We ran HSE06 on neutral molybdenum on the iridium site in ZrTiMoIr (F-43m, no. 216) (simulation box of 32 atoms) and found that its density of states within about 0.4 eV of the Fermi energy is 0.618 states/eV per atom. When CoNiCu4(11-20) surface (P3m1, no. 156) (film thickness 3.7 Å) is calculated with PBEsol, the density of states within about 0.2 eV of the Fermi energy is 0.793 states/eV per atom and the spin polarisation near the Fermi level is -56.54 %.